Computed values

Calculations on inward diffusion of O at the Cu(100) surface (the most weakly bound atom of an adsorbed layer of 5.1 O atoms/nm² (3 per cell), with the others left on the surface, from its most stable site on the surface to that up to 2.15 Å deep) with r2SCAN+rVV10 + harmonic transition-state theory on rescaled rev-vdW-DF2 geometries and vibrations (remark: not checked against measurements) yield a log10 k (k in s⁻¹) at 200 °C of -5.7, a log10 k (k in s⁻¹) at 300 °C of -2.5 and a log10 k (k in s⁻¹) at 400 °C of -0.2.
Calculations on the reaction RuCp2* → Ru(cyclo[CCHCHCHCH])(Cp)* + H* on Ru(10-15) precovered with 11.8 H per nm² (1.69 nm² cell) with rev-vdW-DF2 (remark: this method missed its lab check on clean surfaces' barriers) yield a transition-state energy referenced to the vapor-phase reactant of -1.79 eV.
Calculations on antisite Ga on the P sublattice in zinc blende GaP [F-43m] (net spin 2 μB at charge 0 and 1 μB at charge -1) with r²SCAN (remark: the spin is unsure; such energies were too low in their lab check) yield a vertical luminescence energy for conduction-band electron capture, initial defect charge 0 of 1.00 eV, a vertical optical ionization energy, electron to the conduction band, initial charge state -1 of 1.44 eV, a vertical transition energy for radiative hole capture, initial charge state -1 of 0.41 eV and a vertical optical ionization energy, hole to the valence band, initial charge state 0 of 0.85 eV.
With PBEsol on HSE06 geometries, we obtain for W on the Ga site in zinc blende GaAs [F-43m] (charge +1, spin 1, about Td symmetry, nucleus: As with 1 W at 2.46 Å and 3 Ga at 2.49 Å, 2.46 Å from the atom with the most spin, mean of 4 alike) a ⁷⁵As NQCC of -53.6 MHz and a net unpaired spin inside the atomic Voronoi polyhedron of 0.021 electrons.
With PBEsol on rescaled r2SCAN geometries, we obtain for I at an interstitial site in TiSi2 [Cmcm] (I takes a site of Si and pushes that atom out, under 1 bar of I2, if no compound forms) (remark: not checked against measurements; the lowest interstitial has a host atom off its site, which may take a high barrier to reach; the small cell strains the interstitial, raising its energy) a common logarithm of the equilibrium I-to-host atom ratio in solid solution at 100 °C of -117.7, a common logarithm of the equilibrium I-to-host atom ratio in solid solution at 400 °C of -67.5 and a common logarithm of the equilibrium I-to-host atom ratio in solid solution at 800 °C of -44.2.
Calculations on the reaction Ge-H* + SiH2(NEt2)2 → Ge-NEt2* + SiH3(NEt2) (ligand's swap with surface hydrogen) on H-passivated Ge(100)-(2×1), each dimer atom bonded to one H (1.28 nm² cell) with rev-vdW-DF2//r2SCAN+rVV10 (remark: not checked against measurements) yield a reactant adsorption energy (negative if bound) of -0.58 eV, a reaction energy with both reactants and products at infinite separation of 0.51 eV, a reaction energy ΔE, separated reactants → adsorbed products (before desorption) of 0.04 eV and an E_des (product) of 0.47 eV.
With LDA, we obtain for the P42/nmc tetragonal modification of HfO2 (clamped to the polar phase's (101) plane at +3% biaxial strain, in its own lowest orientation) (remark: the same calculation in r2SCAN+rVV10 missed its lab check; the tetragonal cell is distorted, and is tetragonal only on average) a total energy relative to the ferroelectric orthorhombic (Pca2_1) film of 21.7 meV per formula unit.
Calculations on Au on B's site in ZrB2 [P6/mmm] with optB86b-vdW on r2SCAN geometries (remark: not checked against measurements; may not be converged with the cell's size) yield a dissolution energy of Au with elemental bulk Au and B as reference states of 4.85 eV.
Calculations on an O atom (bonded to 2 Ga and 1 Zn; 3.73 Å from the defect) at an O vacancy (charge +2; the missing O was bonded to 3 Ga; nearest metals Ga at 2.5 Å, Ga at 3.3 Å, Zn at 3.3 Å, Zn at 3.4 Å and Ga at 3.5 Å) in amorphous Ga-Zn-O with Ga:Zn = 2:1 with HSE06 on r2SCAN geometries (remark: such values missed their lab check; a learned potential made the glass; includes a lasting rearrangement of the glass) yield a ¹⁷O C_Q of 6.30 MHz.
Calculations on CH3-precovered Mo(110) (7.1 CH3 per nm²) with adsorbed SiH(CH3)3 (1.12 nm² cell) with rev-vdW-DF2 (remark: this method missed its lab check on clean surfaces; an adsorbed state may be short-lived; it may split as it lands) yield an adsorption energy penalty vs. the clean surface (positive = weaker binding) of 0.08 eV.
With r²SCAN, we obtain for Li on the Al site next to B on the Al site in 2H-AlN (charge -2, C1 symmetry, local vibrational mode: the only one, mainly a stretch of N-B) (remark: may lie within the host's longitudinal optical band) a harmonic vibrational frequency of 915 1/cm and a harmonic vibrational frequency with the defect's ¹¹B replaced by ¹⁰B of 933 1/cm.
Calculations on an O vacancy with added 2 Cl near the interface of SiO2 on Si(001) (model 2) (0.8 Å into the Si from interface 1) with r²SCAN (remark: one site in one model; includes a wider rearrangement of the stack; not checked against measurements) yield an energy required to remove 2 Cl as free atoms, with the charge staying at 0 of 5.62 eV, an energy to remove 2 Cl atoms to the free-atom limit, Fermi level at the top of the Si valence band of 5.62 eV, an Eb relative to 2 isolated Cl atoms (Eb > 0 if bound), EF at midgap of Si of 5.62 eV and a binding energy vs. 2 free Cl atoms (bound if > 0), Fermi energy at the conduction-band minimum of Si of 5.62 eV.